Calculated properties

Formula	Symmetry	Case	Functional	Remark	Result
cubic Sc2O3	Ia-3	F on O's site next to N on O's site, in its lowest form at each charge	HSE06	the supercell may bias an open shell's anisotropy; not checked against measurements	slope of the formation energy with tensile biaxial strain in the (001) plane (charge -1, Fermi level at the valence band top, minimum over orientations) -99 meV/%; slope of the formation energy with tensile biaxial strain in the (001) plane (charge -1, Fermi level at the valence band top, maximum over orientations) -76 meV/%; slope of the formation energy with tensile strain under uniaxial stress along [110] (charge -1, Fermi level at the valence band top, minimum over orientations) -49 meV/%; slope of the formation energy with tensile strain under uniaxial stress along [110] (charge -1, Fermi level at the valence band top, maximum over orientations) -9 meV/%
table salt	Fm3̄m	stretched along [110], otherwise unconstrained	r2SCAN	-	transverse strain (perpendicular to the load and to [001], at 1% tensile strain) -0.4 %; transverse strain (perpendicular to the load and to [001], at 2.5% tensile strain) -0.9 %; transverse strain (perpendicular to the load and to [001], at 5% tensile strain) -1.7 %; transverse strain (perpendicular to the load and to [001], at 7.5% tensile strain) -2.5 %; transverse strain (perpendicular to the load and to [001], at 10% tensile strain) -3.2 %; transverse strain (perpendicular to the load and to [001], at 12.5% tensile strain) -3.5 %
Ni2Si	Pnma	interstitial Br, most stable site, Br taken from HBr with release of H2	RPBE on rescaled r2SCAN geometries	not checked against measurements; the whole cell distorts with the interstitial, so it may depend much on the cell's size; the small cell strains the interstitial, raising its energy	solution energy (without zero-point energy) 7.56 eV; solution energy (with zero-point energy from r2SCAN) 7.56 eV
4H-carborundum	-	complex formed by substitutional Cl on the C site and substitutional Ti on the Si site, 4H polytype, charge -1, spin 1, on the quasi-cubic site of C and the quasi-cubic site of Si, about Cs symmetry, nucleus: Si with 4 C at 1.81 to 1.91 Å, 3.17 Å from the atom with the most spin, mean of 2 alike	DD-PBE0 on HSE06 geometries	the isotropic part lacks core polarization	isotropic ²⁹Si hyperfine coupling a -8.13 MHz; axial ²⁹Si hyperfine coupling b (A∥ = a + 2b) -0.53 MHz
Ag interstitial in a-Zr₂Al₂O₇	-	for q = 0, averaged over cells with only the lowest-energy site of each counted	r2SCAN	not checked against measurements; a learned potential made the glass; charge or spin leaves the guest in some cells	solution energy (against bulk Ag) 3.00 eV; solution energy (against a free Ag atom) 0.13 eV
W	Im-3m	dissolved Os	RPBE on r2SCAN geometries	the same calculation in r2SCAN missed its lab check on differences between solutes	equilibrium activation energy of diffusion by vacancies, from its most stable site 4.32 eV
MgO	Fm-3m	N on O's site next to N on O's site, charge +1, spin 1/2, about D2h symmetry	DD-PBE0 on HSE06 geometries	this charge is never the stable one	net spin on all the Mg atoms 0.10 electrons; net spin on all the N atoms 0.86 electrons; net spin on all the O atoms 0.04 electrons
amorphous indium gallium zinc oxide with an atomic ratio of In:Ga:Zn = 2:1:3	-	O atom (bonded to 2 In, 1 Ga and 1 Zn; to 2 In, 1 Ga and 2 Zn without the defect; 3.39 Å from the defect) at interstitial H (charge -1; as a hydroxyl; nearest metals Zn at 2.4 Å, Zn at 2.5 Å, Ga at 2.5 Å, In at 2.8 Å and Ga at 3.0 Å)	LAK on r2SCAN geometries	such values missed their lab check; a learned potential made the glass; metals trap two of the electrons, and in HSE06 such forms are almost never as stable as charge +1; includes a lasting rearrangement of the glass	quadrupole coupling C_Q of ¹⁷O -0.66 MHz
Sb on Cu's site in amorphous Cu50Zr50	-	mean over sites	PBEsol on r2SCAN geometries	not checked against measurements; a learned potential made the glass	substitution energy (against bulk Sb and bulk Cu) -0.80 eV
vacancy-compensated La-doped HfO₂ (monoclinic, P21/c) with 12.5% La on cation sites and 3.12% vacancies on O sites	-	in-plane lattice fixed to the polar phase's (001) plane at 0% biaxial strain, most stable orientation of this phase, one Hf₂₈La₄O₆₂ special quasirandom structure	LDA	not checked against measurements	energy relative to the polar Pca21 film 3.3 meV per formula unit
6-coordinate surface site on α-AlF₃(011̄2)	-	reaction AlBr* + F* + HBr(g) → AlBr2* + HF(g) at a top Al atom (originally bonded to 6 F), 1.92 nm² surface cell	r2SCAN+rVV10	not checked against measurements; a state may be metastable	reaction energy of the ligand's uptake 0.90 eV
V_Si-3H complex near the Si₂N₂O/Si(001) interface	-	3.5 Å from interface 1 on the Si side	r2SCAN	one site in one model; a nearby site is lower; a lower state of another sort isn't counted; a broken-symmetry spin state; includes a wider rearrangement of the stack; not checked against measurements	binding energy (positive if bound) relative to 3 separate atoms of interstitial H 8.4 Å into the Si (Fermi level at the CBM of Si) 7.29 eV
a-GaZnO (Ga:Zn = 1:1)	-	O atom (bonded to 2 Ga and 1 Zn at 1.83 to 2.03 Å) (the lower in coupling of 2 such), non-defective cell, melt-quench realization 6	HSE06 on r2SCAN geometries	such values missed their lab check; a learned potential made the glass; the sign means little, as η is near 1	quadrupole coupling C_Q of ¹⁷O 4.72 MHz
glassy Hf₂Si₂O₅N₂	-	reaction Hf-O + NH3 → Hf-NH2 + H-O of one molecule with one Hf-O bond, one site picked for a low TS, d(Hf–O) = 2.24 Å, CN(attacked Hf) = 6 O, CN(leaving O) = 1 Si + 2 Hf, angles to the bond at O = 98°, 142°	r2SCAN on r2SCAN+rVV10 geometries	the same calculation in r2SCAN+rVV10 missed its lab check on reaction energies; a learned potential made the glass; other bonds change too; the search is unsure in glasses with a metal; includes a lasting rearrangement of the glass	reaction energy (from the free gas and the empty glass, negative if favourable) -0.16 eV
Pt(110)/P21/c-HfO₂(001)/Pt(110) heterostructure in short circuit	-	8 cation planes thick, clamped to the polar phase's lattice, twofold axis a along the polar phase's long axis, fcc Pt strained to fit the film, abrupt single-domain model, planes counted from an interface, mean of both sides	r2SCAN+rVV10	not checked against measurements; the electrode is strained by up to 6.2%; an electrode reconstructed	density of states at the Fermi level in cation plane 1 0.041 per eV per cation; density of states at the Fermi level in cation plane 2 0.0020 per eV per cation; density of states at the Fermi level in cation plane 3 0.00014 per eV per cation; density of states at the Fermi level in cation plane 4 9.7e-06 per eV per cation
hafnium zirconate	Pc	interstitial O, total magnetic moment 1 μB for q = +1 and 0 μB for q = 0	r2SCAN + one-dimensional multiphonon theory with HSE06 coupling	one charge is never the lowest (negative U); the host also self-traps holes; from an extrapolated curve; depends on where the coupling is taken; such values missed their lab check badly, and real capture can be far faster	direct multiphonon capture cross-section at 300 K (hole capture at charge 0) 6.1e-18 cm²
gas-phase oxygen atom transfer reaction CuI + N₂O → CuOI + N₂	-	-	ωB97M-V//ωB97X-D3(BJ)	this method missed its lab check on activation energies; spin-contaminated; a lower saddle may exist; a far lower saddle may exist	activation enthalpy at 298 K (from separated reactants, singlet path) 111.8 kJ/mol
O outdiffusion at Ir(211) (stepped surface)	-	adsorbed oxygen at 5.5 atoms per nm² (4 per cell), only the most loosely bound atom below the surface, moving from its most favorable site between 2.15 and 4.3 Å deep to the most favorable one at most 2.15 Å deep	rev-vdW-DF2	not checked against measurements	overall barrier (without zero-point energy) 2.02 eV; zero-point correction to the barrier -0.04 eV; rate prefactor (300 °C) 1e+13 s⁻¹
RuCp2 adsorbed on bare β-Si3N4(0001)	-	coverage 0.67 per nm², intact	rev-vdW-DF2//r2SCAN+rVV10	not checked against measurements; partly dissociated, with a bond stretched by over 18%; the surface is metastable, as it has a lower form	adsorption energy (negative if bound) -3.16 eV
Nb interstitial in a-Cu₅₀Ta₅₀	-	largest-void insertion with ionic relaxation, mean of the per-site values	r2SCAN	a learned potential made the glass	Bader charge of Nb (at the easiest hop's saddle) 0.52 e; Bader volume of Nb (at the easiest hop's saddle) 15.4 Å³; magnetic moment of Nb (at the easiest hop's saddle) 0 μB; distance from Nb to its nearest atom (at the easiest hop's saddle) 2.44 Å
rutile GeO2	P42/mnm	vacancy of Ge, net spin 2 μB at charge -2 and 1 μB at charge -3	r2SCAN	-	mass-weighted displacement ΔQ between the charge states (-2/-3) 1.89 amu^½ Å; largest displacement of an atom between the charge states (-2/-3) 0.15 Å
the reaction HCN* → CH* + N* on Mo/Si-terminated tetragonal MoSi2(110)	-	-	optB88-vdW//rev-vdW-DF2	the same calculation in rev-vdW-DF2 missed its lab check	activation barrier from the adsorbed reactant 1.33 eV; energy of the transition state relative to the gas-phase reactant -0.82 eV
dissociation of adsorbed cyclo[C(CHO)CHCHCHCH] into cyclo[C(CO)CHCHCHCH]* and H* on Rh(100)	-	-	rev-vdW-DF2	not checked against measurements	reaction energy (each species adsorbed separately) 0.07 eV
transition state 1 of aqueous Ge-Si bond cleavage in Ge(OH)₃-SiH₃, modelling SiGe, by OH⁻ as the attacking anion with N(CH₃)₄⁺ as the cation	-	3 further explicit waters, etchant at 1 mol/L, its parts already together, associative path; at this point: Ge-O forms	ωB97M-V/SMD//B3LYP-D4	-	Ge-Si Wiberg bond order (bond to the leaving group) 0.90; intrinsic atomic orbital charge on the central Ge 1.31 e; intrinsic atomic orbital charge on the leaving Si 0.39 e; Ge-O Wiberg bond order (forming bond) 0.16
amorphous indium gallium zinc oxide with an atomic ratio of In:Ga:Zn = 3:1:1	-	O atom (bonded to 2 In and 1 Ga; 2.55 Å from the defect) at an O vacancy holding two H (charge 0; as two H on metals; the missing O was bonded to 3 In and 1 Zn; nearest metals In at 2.1 Å, In at 2.1 Å, Zn at 2.3 Å, In at 2.5 Å and Zn at 2.9 Å)	r2SCAN	such values missed their lab check; a learned potential made the glass	quadrupole coupling C_Q of ¹⁷O 4.98 MHz; field-gradient asymmetry η 0.52
rutile stannic oxide	-	Li interstitial defect, q = +1, defect density 1×10²⁰ cm⁻³, without phonon-carrier scattering	HSE06 (partly with r2SCAN force constants) + T-matrix and Boltzmann transport	the same calculation in r2SCAN missed its lab check on dopants that give free carriers; the defect's scattering is probably a little low	mean phonon-defect scattering rate (1.5 THz) 0.70 ns⁻¹; mean phonon-defect scattering rate (2 THz) 2.8 ns⁻¹; mean phonon-defect scattering rate (3 THz) 28 ns⁻¹; mean phonon-defect scattering rate (4 THz) 29 ns⁻¹; mean phonon-defect scattering rate (6 THz) 46 ns⁻¹; mean phonon-defect scattering rate (8 THz) 58 ns⁻¹
substitutional F on the O site in amorphous In-Ga-O (In:Ga = 1:1)	-	O site originally coordinated by Ga (1.83 Å) and two In (2.09 and 2.10 Å)	HISS	a learned potential made the glass; not checked against measurements; one site in one model; includes a lasting rearrangement of the glass	Fermi level, counted upwards from the conduction band minimum, at which the ion takes two electrons and parts into a neutral O vacancy and a distant ion (charge +1) 0.65 eV
homogeneous gas-phase silylation step ReF₆ + Si₂H₆ → Re(SiH₃)F₅ + SiH₃F	-	-	ωB97M-V//ωB97X-D3(BJ)	not checked against measurements; strong spin-orbit coupling is left out	reaction enthalpy at 298 K -86.1 kJ/mol; Gibbs energy of reaction at 100 °C and 1 bar -92.2 kJ/mol; Gibbs energy of reaction at 200 °C and 1 bar -93.4 kJ/mol; Gibbs energy of reaction at 300 °C and 1 bar -94.4 kJ/mol; Gibbs energy of reaction at 400 °C and 1 bar -95.3 kJ/mol
scandium trialuminide	Pm3̄m	random substitution of aluminum by ruthenium, 2.9 defects per 100 lattice sites, i.e. 4% of the Al sublattice, static lattice, directionally averaged	LDA + Kubo-Greenwood on PBEsol geometries	-	residual resistivity 65.6 μΩ cm; residual resistivity per defect concentration 23 μΩ cm per % of sites
[Ir(C₃H₄N₂)(OH)(H₂O)₄]²⁺ dissolved in water	-	octahedral, singlet, ligand bound by 1 ring N, protonated at ring N; ligand, in any protonation state: pyrazole	B3LYP-D4/C-PCM with 12 explicit outer waters	a structure keeps a stray imaginary mode	mean bond length from Ir to the ligand's ring N 2.011 Å; mean bond length from Ir to hydroxide 2.035 Å; mean bond length from Ir to water 2.087 Å; number of hydrogen bonds donated to the outer waters 8; number of hydrogen bonds accepted from the outer waters 4
amorphous indium gallium zinc oxide with an atomic ratio of In:Ga:Zn = 4:1:1	-	O atom (of a hydroxyl; neighbours Ga at 2.05 Å (which has 6 O), In at 2.26 Å (5 O), In at 2.34 Å (6 O); H at 0.991 Å; 0.99 Å from the defect) at interstitial H (charge +1; as a hydroxyl; nearest metals Ga at 2.7 Å, In at 2.7 Å, In at 2.8 Å, In at 2.9 Å and In at 3.0 Å), 1 eV line broadening, absolute energy scale set by the measured peak of ZnO	r2SCAN with a full core hole	not checked against measurements; a learned potential made the glass; includes a lasting rearrangement of the glass	peak cross-section of the O K-edge absorption (1st of 4 peaks) 0.92 Mb; peak cross-section of the O K-edge absorption (2nd of 4 peaks) 1.11 Mb; peak cross-section of the O K-edge absorption (3rd of 4 peaks) 0.95 Mb; peak cross-section of the O K-edge absorption (4th of 4 peaks) 0.83 Mb
amorphous indium gallium zinc oxide with an atomic ratio of In:Ga:Zn = 10:1:1	-	O atom (bonded to 3 In and 1 Ga; 3.26 Å from the defect) at an O vacancy (charge +2; the missing O was bonded to 4 In; nearest metals In at 2.0 Å, In at 2.2 Å, In at 2.3 Å, In at 2.3 Å and Ga at 3.4 Å)	HSE06 on r2SCAN geometries	such values missed their lab check; a learned potential made the glass	quadrupole coupling C_Q of ¹⁷O -2.28 MHz